Calculated properties

gaseous Mo(NtBu)Br, name: bromo(tert-butylimido)molybdenum by CCSD(T)//ωB97X-D3(BJ) (remark: not checked against measurements; spin-contaminated) -> VIE 7.87 eV